First-principles data

## bare MgO(100), surface Mg atom (bonded to 5 O, and to N of the adsorbate; 0.1 Å above the adsorbate-free surface's top heavy atom; one of 3 alike) beside intact adsorbed Zr(NEtMe)4, coverage 0.71 per nm²
PBEsol ΔSCF on r2SCAN+rVV10 geometries results
remark: its lab check passed, but had no case like this; its calibration, in a metal, may not carry over
Mg 2p3/2 BE (vs. E_vac of the adsorbate-free surface, one-point calibration to experiment): 53.42 eV